RPBE gives Ir(Mo) in bcc molybdenum (remark: the same calculation in PBEsol missed its lab check) a principal value of the isotropic elastic dipole tensor, P (positive = expansive) of -2.0 eV.
LDA gives monoclinic (P21/c) ZrO2 with Nd on 18.8% of the cation sites and compensating vacancies on 4.69% of the O sites (stress-free, one quasi-random Zr26Nd6O61 cell) (remark: not checked against measurements; 4f levels left out) a calculated band-gap energy (counting any defect levels) of 3.74 eV.
RPBE on r2SCAN geometries predicts that Ag migration by the vacancy mechanism in NiAl (space group Pm-3m) (on Al's site, paired with a vacancy of Al, rich limits set by the pure elements or spontaneous vacancies, ignoring other compounds) (remark: the same calculation in r2SCAN missed its lab check; diffusion in real samples may be far faster) has a Q with thermal equilibrium vacancies (Ni-rich limit) of 2.52 eV and a Q with thermal equilibrium vacancies (Al-rich limit) of 3.56 eV.
DD-RSH-CAM predicts that F(N) in wurtzite indium nitride (space group P6₃mc) has a F–In nearest-neighbour bond length for charge +2 of 2.39 angstrom and a F dopant offset from the lattice site at q = +2 of 0.01 angstrom.
PBEsol ΔSCF on HSE06 geometries predicts that a Si atom (bonded to 1 H at 1.57 Å and 3 Si at 2.39 to 2.44 Å; bonded to the added H; 1.5 Å into the Si from the interface) at interstitial H (charge -1; 0.7 Å into the Si from the interface) in a stack of Si₄O₅N₂ on (001)-oriented Si (remark: atoms' shifts narrowly missed their lab check; one small model of the interface; the frozen core made Si's shifts 12% too large in test molecules) has a ΔEB(Si 2p) referenced to the mean EB inside the Si without the defect of -0.27 eV, an initial-state Si 2p CLS vs. the mean line of the defect-free Si interior of -0.41 eV and a contribution of final-state effects to ΔEB(Si 2p), measured from the mean EB inside the Si without the defect of 0.14 eV.
PBEsol on rescaled r2SCAN geometries gives cleavage along the (110) plane of cadmium telluride (space group F4̄3m) (cadmium and tellurium in the top layer of each fracture surface, split between planes spaced 2.32 Å apart) (remark: not checked against measurements) a work of cleavage into two relaxed (1×1) surfaces of 0.550 J/m2, a rigid decohesion energy (sum over both surfaces, no relaxation) of 1.033 J/m2 and a maximum traction under rigid separation (estimated at the r2SCAN peak-traction opening) of 7.05 GPa.
transition-state theory on r2SCAN+rVV10 (no better than guessing on published processes) gives the initial uptake of tetrakis(tert-butoxo)hafnium with no inhibitor on clean Cu(111) vs. hydroxylated m-ZrO₂(1̄11) with 4.5 bridging OH/nm² (p_precursor = 10 Pa) (remark: this method missed its lab check on sticking probabilities; first steps on ideal surfaces, not a film's selectivity; the limits are for a further step that takes 1 s or no time; this approach missed its lab check on selectivity) a log10 uptake-rate ratio, Cu(111) over ZrO₂, at 350 °C (lower bound) of -3.9 and an upper limit of log10 of the uptake rate on Cu(111) over that on ZrO₂ at 350 °C of -0.2.
PBEsol on HSE06 geometries predicts that the In(Si)–Zn(Si) pair in c-silicon (charge 0, spin 1/2, about Cs symmetry, nucleus: Si with 4 Si at 2.35 to 2.36 Å, 3.79 Å from the atom with the most spin, mean of 2 alike) (remark: the cell is far too small for this state; the isotropic part lacks core polarization) has an isotropic hyperfine constant a(²⁹Si) of -3.75 MHz and a silicon-29 dipolar hyperfine coupling constant (A∥ − A_iso)/2 of -2.50 MHz.
ωB97M-V/SMD//B3LYP-D4 predicts that HCl-induced splitting of Al(OH)₂(H₂O)-NHAl(OH)₂(H₂O) (AlN model cluster) at its Al–N bond under aqueous conditions (3 extra explicit H2O, [preassociated etchant] = 1 M, via initial coordination of the entering group to the metal) (remark: this method missed its lab check; the change with temperature is unreliable; the metal has fewer neighbors than in many solids, so may react far more easily than its film; the metal may hold too few waters; ωB97M-V's barriers on metals are below measured ones; forms with a further bridge, which can be much lower, were left out) has a Gibbs free energy barrier at 80 °C (largest rise from the reactants or any preceding minimum) of 53.4 kJ mol⁻¹ and a base-10 logarithm of the per-bond Eyring rate in s⁻¹ at 80 °C and a pre-associated etchant concentration of 1 mol L⁻¹ of 5.0.
PBEsol ΔSCF on r2SCAN+rVV10 geometries gives a Br atom (bonded to Si; one of 3 alike) of intact adsorbed SiBr4 on clean (010) face of orthorhombic NiSi (Pnma, shortest axis b) (areal coverage of 0.89 per square nanometer) (remark: not checked against measurements; the thin slab distorts; the surface is metastable, as it has a lower form; at best metastable, as a reacted form is lower; a charge-transfer final state, so the main line may lie higher) a Br 3d5/2 CLS vs. Si-bonded Br in gas-phase SiBr₄ (WF of the adsorbate-free surface added) of -1.34 eV.
rev-vdW-DF2 predicts that a stack of 5 MoS₂ monolayers arranged AbA, BcB, CaC, AbA, BcB from bottom to top (site order: bottom to top, uppercase = anion) (remark: not checked against measurements) has an energy of the valence band top measured from the vacuum level above of -5.623 eV and a conduction band minimum relative to the top vacuum level of -4.727 eV.
LAK on r2SCAN geometries gives a Zn atom (bonded to 4 O; 3.75 Å from the defect) at an O vacancy holding one H (charge -1; as H on metal; the missing O was bonded to 2 Ga and 2 Zn; nearest metals Ga at 1.8 Å, Zn at 2.6 Å, Zn at 2.8 Å, Zn at 3.3 Å and Zn at 3.4 Å) in amorphous gallium zinc oxide with an atomic Ga:Zn ratio of 1:2 (remark: such values missed their lab check; a learned potential made the glass; metals trap two of the electrons, and in HSE06 such forms are almost never as stable as charge +1; includes a lasting rearrangement of the glass) a nuclear quadrupole coupling constant C_Q of ⁶⁷Zn of 18.7 MHz.
transition-state theory on r2SCAN+rVV10 predicts that the reaction O-[C3H9Si]* + Ta(NMe2)5 → O-Ta(NMe2)4* + [C3H9Si]NMe2 (Ta(NMe2)5 = pentakis(dimethylamido)tantalum) at a full inhibitor layer of (dimethylamino)trimethylsilane (bound by SiMe3(NMe2) + H* → SiC3H9* + C2H7N; 2.8 per nm²), less one molecule per cell, on a-SiO₂ with an OH site density of 4.1 sites/nm² (cell footprint 1.45 nm², gas pressure set to 10 Pa) (remark: not checked against measurements; a higher saddle may lie on the way; one patch of a glass that a learned potential made; the slab has a lower form; with estimated vibrations) has a log10 of net reaction events per site per second at 150 °C, disregarding competing reactions of -32.3, a log10 of net reaction events per site per second at 250 °C, disregarding competing reactions of -27.0 and a log10 of net reaction events per site per second at 350 °C, disregarding competing reactions of -23.4.
ωB97M-V/SMD//B3LYP-D4 gives the second transition state in the aqueous cleavage of the Si-N bond of Si(NHSiH3)2(OH)-NHSiH3 (a cluster model of silicon nitride) by NH2O⁻ (3 further explicit waters, etchant at 1 mol/L, associative path; at this point: H transfer) a Si(central)–N(leaving) Wiberg index of 0.50, an intrinsic atomic orbital partial charge on the central silicon atom of 1.72 e and a charge of the departing N atom in the intrinsic atomic orbital basis of -1.03 e.
HSE06 (partly with r2SCAN force constants) + T-matrix and Boltzmann transport predicts that Hᵢ in rocksalt magnesium oxide (BTE-RTA, T = 300 K, q = +1, n_def = 1e20 cm⁻³, carrier-phonon scattering not included) (remark: the same calculation in r2SCAN missed its lab check on dopants that give free carriers; the defect's scattering is probably a little low) has a frequency below which phonons carry 50% of the heat of 6.0 THz and a mean free path below which phonons carry 50% of the heat of 29 nm.
scalar-relativistic r2SCAN gives an isolated pair of neutral H and Ta atoms (lowest electronic state found, the interaction energy over the bare nuclei's repulsion) (remark: not checked against measurements; lacks spin-orbit coupling, which matters here) a screening function φ(1 Å) of 0.00786, a screening function φ(1.1 Å) of 0.00425, a screening function φ(1.2 Å) of 0.00149, a screening function φ(1.3 Å) of -0.000624 and a screening function φ(1.4 Å) of -0.00220.